{"compound": "NaSmUO5", "space_group": "P21/c", "method": "r²SCAN", "enthalpy of formation [eV per atom]": -3.23}
{"compound": "Cs2MgFe(CN)6", "space_group": "Fm-3m", "method": "r²SCAN", "enthalpy of formation [eV per atom]": -0.41}
{"compound": "orthorhombic Al₂SnO₅", "space_group": "No. 58", "method": "r2SCAN+rVV10", "enthalpy of formation [eV per atom]": -2.73}
{"compound": "BaVS3", "space_group": "Cmcm", "method": "r2SCAN+rVV10", "enthalpy of formation [eV per atom]": -1.65}
{"compound": "orthorhombic ZrTi₂O₂", "space_group": "No. 65", "method": "r²SCAN", "enthalpy of formation [eV per atom]": -2.32}
{"compound": "monoclinic Bi₂CuCoO₆", "space_group": "No. 11", "method": "r2SCAN+U+rVV10", "enthalpy of formation [eV per atom]": -1.16}
{"compound": "triclinic Mg₂Al₂O₅", "space_group": "No. 2", "method": "r²SCAN", "enthalpy of formation [eV per atom]": -3.14}
{"compound": "monoclinic Hf₃In₂Ga", "space_group": "No. 4", "method": "r²SCAN", "enthalpy of formation [eV per atom]": -0.33}
{"compound": "NpPd2Sb", "space_group": "Pnma", "method": "r2SCAN+rVV10", "enthalpy of formation [eV per atom]": -0.74}
{"compound": "MoB4", "space_group": "P63/mmc", "method": "r²SCAN", "enthalpy of formation [eV per atom]": -0.26}
{"compound": "triclinic Ag₂SiO₅", "space_group": "No. 2", "method": "r²SCAN", "enthalpy of formation [eV per atom]": -1.16}
{"compound": "LiCr5Si8O24", "space_group": "C2", "method": "r2SCAN+U+rVV10", "enthalpy of formation [eV per atom]": -2.77}
{"compound": "MoPdAg2", "space_group": "P-1", "method": "r²SCAN", "enthalpy of formation [eV per atom]": -0.03}
{"compound": "tetragonal LiCuBeSiO₄", "space_group": "No. 82", "method": "r2SCAN+rVV10", "enthalpy of formation [eV per atom]": -2.40}
{"compound": "tetragonal LiFeCo₂", "space_group": "No. 123", "method": "r²SCAN", "enthalpy of formation [eV per atom]": 0.17}
{"compound": "rhombohedral GaNbO₂", "space_group": "No. 160", "method": "r²SCAN", "enthalpy of formation [eV per atom]": -1.95}
{"compound": "CoNi2Ge2", "space_group": "P21/m", "method": "r²SCAN", "enthalpy of formation [eV per atom]": -0.18}
{"compound": "hexagonal Fe₃Ni₂Si₃", "space_group": "No. 193", "method": "r²SCAN", "enthalpy of formation [eV per atom]": -0.34}
{"compound": "triclinic AuGaSiF₆", "space_group": "No. 1", "method": "r²SCAN", "enthalpy of formation [eV per atom]": -2.71}
{"compound": "tetragonal MnCo₂Ir", "space_group": "No. 129", "method": "r²SCAN", "enthalpy of formation [eV per atom]": -0.20}
{"compound": "Li2BaGa2Ge2", "space_group": "R-3m", "method": "r²SCAN", "enthalpy of formation [eV per atom]": -0.52}
{"compound": "tetragonal LaMn₃AlN₄", "space_group": "No. 84", "method": "r²SCAN", "enthalpy of formation [eV per atom]": -0.98}
{"compound": "hexagonal NaCdAs", "space_group": "No. 189", "method": "r²SCAN", "enthalpy of formation [eV per atom]": -0.46}
{"compound": "monoclinic AlVSeS₃", "space_group": "No. 12", "method": "r2SCAN+rVV10", "enthalpy of formation [eV per atom]": -0.95}